Calculated properties

Crystal; System; Theory; Remark; Quadrupole coupling C_Q of ²H [MHz]; Field-gradient asymmetry η
amorphous InZnO_x (In/Zn = 1/5); "H atom (neighbours In at 1.76 Å (which has 4 O); nearest O at 2.70 and 2.84 Å; H at 1.82 Å) at an O vacancy holding two H (charge +2; as one H on metal and a hydroxyl; the missing O was bonded to 3 In; nearest metals In at 2.1 Å, In at 2.2 Å, In at 2.9 Å, Zn at 3.5 Å and In at 3.6 Å)"; DFT-r2SCAN; "such values missed their lab check, which had only other elements; a learned potential made the glass"; 0.052; 0.24
amorphous In-Ga-Zn oxide (In:Ga:Zn = 1:4:1); "H atom (of a hydroxyl; nearest O at 0.991 and 1.71 Å; its O has Ga at 2.01 Å (which has 5 O), Ga at 2.11 Å (6 O), In at 2.25 Å (5 O)) at an O vacancy holding two H (charge +2; as one H on metal and a hydroxyl; the missing O was bonded to 3 Ga; nearest metals Ga at 1.8 Å, Ga at 2.4 Å, Ga at 2.8 Å, Ga at 2.9 Å and Ga at 3.1 Å)"; DFT-r2SCAN; "such values missed their lab check, which had only other elements; a learned potential made the glass"; 0.214; 0.05
underdense amorphous InGaZnO4 of density 5.24 g/cm³; "H atom (neighbours Zn at 1.64 Å (which has 3 O), Zn at 1.80 Å (3 O); nearest O at 2.69 and 2.81 Å) at interstitial H (charge -1; as H on metal; nearest metals Zn at 1.6 Å, Zn at 1.8 Å, Zn at 3.3 Å, Ga at 3.4 Å and Ga at 3.7 Å)"; HSE06 on r²SCAN geometries; "such values missed their lab check, which had only other elements; a learned potential made the glass; usually not the lowest form at this charge; the sign means little, as η is near 1"; 0.041; 0.93
amorphous 1:1:2 indium-gallium-zinc oxide; "H atom (neighbours Zn at 1.68 Å (which has 4 O), In at 2.05 Å (5 O); nearest O at 2.50 and 2.56 Å) at interstitial H (charge -1; as H on metal; nearest metals Zn at 1.7 Å, In at 2.1 Å, Zn at 2.3 Å, Ga at 2.6 Å and In at 3.2 Å)"; HSE06 on r²SCAN geometries; "such values missed their lab check, which had only other elements; a learned potential made the glass; usually not the lowest form at this charge"; 0.056; 0.09
amorphous 2:2:1 indium-gallium-zinc oxide; "H atom (of a hydroxyl; nearest O at 0.971 and 2.10 Å; its O has Ga at 2.01 Å (which has 5 O), In at 2.21 Å (7 O), In at 2.46 Å (6 O)) at interstitial H (charge -1; as a hydroxyl; nearest metals Ga at 2.7 Å, Zn at 2.7 Å, In at 2.9 Å, In at 2.9 Å and In at 3.1 Å)"; DFT-r2SCAN; "such values missed their lab check, which had only other elements; a learned potential made the glass; metals trap two of the electrons, and in HSE06 such forms are almost never as stable as charge +1"; 0.277; 0.04
amorphous In-Ga-Zn oxide (In:Ga:Zn = 1:2:1); "H atom (of a hydroxyl; nearest O at 0.999 and 1.62 Å; its O has Ga at 1.89 Å (which has 4 O), Ga at 2.19 Å (5 O)) at an O vacancy holding two H (charge +2; as one H on metal and a hydroxyl; the missing O was bonded to 1 In, 2 Ga and 1 Zn; nearest metals Ga at 1.7 Å, Ga at 2.2 Å, In at 2.4 Å, Zn at 2.5 Å and Zn at 3.6 Å)"; HSE06 on r²SCAN geometries; "such values missed their lab check, which had only other elements; a learned potential made the glass"; 0.192; 0.13
amorphous 5:1:6 indium-gallium-zinc oxide; "H atom (neighbours Ga at 1.63 Å (which has 3 O), Zn at 1.72 Å (3 O); nearest O at 2.67 and 2.69 Å) at an O vacancy holding one H (charge +1; as H on metal; the missing O was bonded to 1 In, 1 Ga and 1 Zn; nearest metals Zn at 1.8 Å, Ga at 2.0 Å, In at 2.7 Å, Zn at 3.3 Å and Zn at 3.4 Å)"; LAK on r²SCAN geometries; "such values missed their lab check, which had only other elements; a learned potential made the glass"; 0.083; 0.23
amorphous 5:1:3 indium-gallium-zinc oxide; "H atom (neighbours In at 1.85 Å (which has 4 O), In at 2.17 Å (5 O); nearest O at 2.79 and 2.86 Å) at an O vacancy holding one H (charge +1; as H on metal; the missing O was bonded to 3 In and 1 Zn; nearest metals In at 1.9 Å, In at 2.5 Å, In at 2.5 Å, Zn at 2.6 Å and In at 3.3 Å)"; DFT-r2SCAN; "such values missed their lab check, which had only other elements; a learned potential made the glass; includes a lasting rearrangement of the glass"; 0.054; 0.02
amorphous Ga-Zn oxide (Ga:Zn = 1:5); "H atom (neighbours Zn at 1.68 Å (which has 3 O), Zn at 2.01 Å (4 O), Zn at 2.16 Å (4 O); nearest O at 2.55 and 2.70 Å) at interstitial H (charge -1; as H on metal; nearest metals Zn at 1.7 Å, Zn at 2.0 Å, Zn at 2.2 Å, Zn at 3.0 Å and Ga at 3.2 Å)"; LAK on r²SCAN geometries; "such values missed their lab check, which had only other elements; a learned potential made the glass; usually not the lowest form at this charge"; 0.039; 0.17
amorphous 1:3:2 indium-gallium-zinc oxide; "H atom (neighbours Ga at 1.54 Å (which has 3 O), Zn at 2.07 Å (3 O); nearest O at 2.51 and 2.60 Å) at an O vacancy holding two H (charge 0; as two H on metals; the missing O was bonded to 1 In, 1 Ga and 2 Zn; nearest metals Zn at 1.7 Å, Ga at 1.9 Å, Zn at 2.3 Å, In at 2.4 Å and Zn at 3.5 Å)"; HSE06 on r²SCAN geometries; "such values missed their lab check, which had only other elements; a learned potential made the glass"; 0.081; 0.17
amorphous In-Ga-Zn oxide (In:Ga:Zn = 3:1:2); "H atom (of a hydroxyl; nearest O at 0.971 and 2.10 Å; its O has Zn at 2.00 Å (which has 4 O), In at 2.21 Å (5 O), In at 2.27 Å (6 O)) at interstitial H (charge +1; as a hydroxyl; nearest metals Zn at 2.2 Å, Ga at 2.5 Å, In at 2.6 Å, In at 2.9 Å and In at 2.9 Å)"; HSE06 on r²SCAN geometries; "such values missed their lab check, which had only other elements; a learned potential made the glass"; 0.280; 0.03
amorphous 2:1:3 indium-gallium-zinc oxide; "H atom (of a hydroxyl; nearest O at 1.022 and 1.47 Å; its O has Zn at 1.98 Å (which has 4 O), Zn at 2.00 Å (4 O), Zn at 2.09 Å (4 O)) at interstitial H (charge +1; as a hydroxyl; nearest metals Zn at 2.3 Å, Zn at 2.3 Å, Zn at 2.7 Å, Zn at 2.7 Å and Ga at 2.8 Å)"; HSE06 on r²SCAN geometries; "such values missed their lab check, which had only other elements; a learned potential made the glass"; 0.146; 0.08